Calculated properties

1. H-terminated Si(111) (one H per surface Si atom), reaction Si-H* + AlMe2(OiPr) → Si-AlMe(OiPr)* + CH4 (ligand exchange on a hydrogen-ended surface), simulation box cross-sectional area: 1.15 nm2: transition-state theory on rev-vdW-DF2//r2SCAN+rVV10 (remark: not checked against measurements) log10 surface reaction rate constant (s⁻¹, from the adsorbed state, 100 °C) -3.2, log10 surface reaction rate constant (s⁻¹, from the adsorbed state, 200 °C) -0.1, log10 surface reaction rate constant (s⁻¹, from the adsorbed state, 300 °C) 1.9, log10 surface reaction rate constant (s⁻¹, from the adsorbed state, 400 °C) 3.4
2. chlorine-passivated silicon (001) surface with 2×1 periodicity, reaction SiH2(g) + Cl* → SiH2Cl* (insertion in a surface bond) at a surface Ge atom next to Si, slab model with a 2.36 nm² lateral cell: transition-state theory on r2SCAN+rVV10 (remark: not checked against measurements; a higher saddle may lie on the way; a lower path may exist) log10 k_ads→TS (k in s⁻¹) at 400 °C 4.6, log10 k_ads→TS (k in s⁻¹) at 600 °C 6.5, log10 k_ads→TS (k in s⁻¹) at 800 °C 7.7, log10 k_ads→TS (k in s⁻¹) at 1000 °C 8.5
3. β-Si3N4(0001), surface coverage 6.0 NH2 nm⁻² and 6.0 NH nm⁻², reaction N-H* + Hf(OtBu)4 → N-Hf(OtBu)3* + tBuOH (first ligand exchange), slab model with a 1.50 nm² lateral cell: transition-state theory on HSE06-D3(BJ)//r2SCAN+rVV10 (remark: r2SCAN+rVV10 missed its lab check on barriers) log10 k_ads→TS (k in s⁻¹) at 100 °C 2.3, log10 k_ads→TS (k in s⁻¹) at 200 °C 4.5, log10 k_ads→TS (k in s⁻¹) at 300 °C 5.9, log10 k_ads→TS (k in s⁻¹) at 400 °C 6.9
4. otherwise uncovered (10-10) surface of In0.25Ga0.75N, reaction H* + H* → H2(g) (recombinative desorption) at two bonded surface atoms (Ga-H and N-H), slab model with a 1.39 nm² lateral cell: transition-state theory on r2SCAN+rVV10 (remark: this method missed its lab check on barriers; one random arrangement of the alloy) log k (base 10, s⁻¹), 700 °C 1.5, log k (base 10, s⁻¹), 900 °C 3.6, log k (base 10, s⁻¹), 1100 °C 5.0
5. Re(0001) with 1.0×10¹⁴ cm⁻² F adsorbed on the terrace, etch step *Re + *F → ReF(g) (the Re is an adatom, and takes F from the terrace), periodic surface cell, 1.05 nm² in area: transition-state theory on r2SCAN+rVV10 (remark: not checked against measurements; a higher saddle may lie on the way; the products lie above the transition state) base-10 logarithm of the rate constant over the barrier, in s⁻¹, at 25 °C 5.3, base-10 logarithm of the rate constant over the barrier, in s⁻¹, at 250 °C 8.5, base-10 logarithm of the rate constant over the barrier, in s⁻¹, at 600 °C 10.2
6. H-terminated Ge(110) (one H per surface Ge atom), etch step (*Ge)(*GeH)2GeH + H2O(g) + H2O(g) → (*GeH)2GeH(OH) + *GeH + H2O(g) (H2O breaking the Ge-Ge back bond, with a second H2O as the proton's relay), simulation box with 1.36 nm² in-plane area: transition-state theory on HSE06-D3(BJ)//r2SCAN+rVV10 with a ωB97M-V cluster correction (remark: r2SCAN+rVV10 missed its lab check on barriers) log10 of the elementary-step rate constant in s⁻¹ from the adsorbed state at T = 25 °C -22.2, log10 of the elementary-step rate constant in s⁻¹ from the adsorbed state at T = 250 °C -8.8, log10 of the elementary-step rate constant in s⁻¹ from the adsorbed state at T = 600 °C -1.8
7. α-cristobalite SiO2(101) with 4.9 Q3 silanols (single Si-OH) per nm², reaction O-Hf(C5H5)(NMe2)2* → O-Hf(C5H5)(NMeCH2)* + HNMe2 (hydrogen transfer between ligands; following O-H* + HfCp(NMe2)3 → O-Hf(C5H5)(NMe2)2* + HNMe2; the grafted Hf is bonded to one O of the surface), slab model with a 1.63 nm² lateral cell: transition-state theory on ωB97M-V//r2SCAN+rVV10 (remark: not checked against measurements) log k (base 10, s⁻¹), 100 °C -8.3, log k (base 10, s⁻¹), 200 °C -3.8, log k (base 10, s⁻¹), 300 °C -0.9, log k (base 10, s⁻¹), 400 °C 1.2
8. amorphous InGaZnO4 with 6.9 OH per nm², reaction O-Ta(NtBu)(NEt2)2* + H2O → O-Ta(NtBu)(NEt2)(OH)* + HNEt2 (co-reactant's ligand exchange; following O-H* + Ta(NtBu)(NEt2)3 → O-Ta(NtBu)(NEt2)2* + HNEt2; the grafted Ta is bonded to two O of the surface), 1.16 nm² cell: transition-state theory on RPBE//r2SCAN+rVV10 (remark: r2SCAN+rVV10 missed its lab check on barriers; a higher saddle may lie on the way; one patch of a glass that a learned potential made; the reference surface relaxed to a lower form) log10 k_ads→TS (k in s⁻¹) at 400 °C 7.8